HfSn2Se4Te2 [C2/m] by rVV10 → average distance from Hf to its 6 nearest neighbors 2.728 angstrom, average distance from Sn to its 6 nearest neighbors 3.076 angstrom
BaHfSiO5 [C2/c] by PBEsol → average distance from Hf to its 6 nearest neighbors 2.089 angstrom
HfTi$_{2}$O$_{6}$ [C2] by r2SCAN → average distance from Hf to its 6 nearest neighbors 2.073 angstrom, average distance from Ti to its 6 nearest neighbors 1.968 angstrom
HfSnS4 [Pnc2] by r2SCAN → average distance from Hf to its 6 nearest neighbors 2.540 angstrom
ordered Al$_{2}$Hf$_{0.5}$Ti$_{0.5}$O$_{5}$ [Amm2] by r2SCAN → average distance from Hf to its 6 nearest neighbors 2.076 angstrom
Hf$_{2}$VS$_{2}$Se$_{3}$Te [Cm] by r2SCAN+D3(BJ) → average distance from Hf to its 6 nearest neighbors 2.670 angstrom, average distance from V to its 6 nearest neighbors 2.533 angstrom
Hf$_{2}$ZrN$_{4}$ [C2/m] by r2SCAN → average distance from Hf to its 6 nearest neighbors 2.211 angstrom, average distance from Zr to its 6 nearest neighbors 2.229 angstrom
HfV$_{3}$O$_{8}$ [Immm] by r2SCAN → average distance from Hf to its 6 nearest neighbors 2.060 angstrom
Hf$_{2}$SnS$_{6}$ [C2/m] by r2SCAN+D3(BJ) → average distance from Hf to its 6 nearest neighbors 2.548 angstrom
Hf$_{3}$S$_{2}$Se$_{3}$Te [Cm] by r2SCAN+D3(BJ) → average distance from Hf to its 6 nearest neighbors 2.680 angstrom
Hf$_{2}$ZrTi$_{3}$N$_{6}$ [C2/m] by r2SCAN → average distance from Hf to its 6 nearest neighbors 2.223 angstrom, average distance from Zr to its 6 nearest neighbors 2.254 angstrom